Simulation summary

transition-state theory with Eckart tunneling on PBE0-D3(BJ)//ωB97X-D3(BJ) (ωB97X-V for some structures) gives the gas-phase ligand-exchange reaction MoBr4 + Al(CH3)3 → Mo(CH3)Br3 + Al(CH3)2Br (remark: not checked against measurements; in ωB97M-V at 300 °C it's limited by collisions, so only an upper bound; one step's saddle wasn't found in DFT; overstated, as the saddle lies below the reactants) a log10 of the rate constant in cm³ molecule⁻¹ s⁻¹ (100 °C, high-pressure limit) of -9.6, a log10 of the rate constant in cm³ molecule⁻¹ s⁻¹ (200 °C, high-pressure limit) of -9.5, a log10 of the rate constant in cm³ molecule⁻¹ s⁻¹ (300 °C, high-pressure limit) of -9.5 and a log10 of the rate constant in cm³ molecule⁻¹ s⁻¹ (400 °C, high-pressure limit) of -9.8.
transition-state theory with Eckart tunneling on ωB97M-V//ωB97X-D3(BJ) gives the gas-phase reaction Hf(MeCp)2(CH3)2 + SiF(OH)(OSiH3)2 → Hf(OSiF(OSiH3)2)(MeCp)(CH3)2 + MeCpH (second reactant: a molecular model of a silanol beside a fluoride; surface modeled: silica; MeCpH: 1-methylcyclopentadiene) (remark: not checked against measurements; part of the path wasn't followed, so the barrier may be higher) a log10 of the rate constant in cm³ molecule⁻¹ s⁻¹ (100 °C, high-pressure limit) of -24.6, a log10 of the rate constant in cm³ molecule⁻¹ s⁻¹ (200 °C, high-pressure limit) of -23.2, a log10 of the rate constant in cm³ molecule⁻¹ s⁻¹ (300 °C, high-pressure limit) of -22.2 and a log10 of the rate constant in cm³ molecule⁻¹ s⁻¹ (400 °C, high-pressure limit) of -21.5.